Calculated properties

ZrTiIr4 (F-43m) was studied in DFT (PBE), where its N(E) within ~0.2 eV of E_F equals 1.116 states/eV per atom.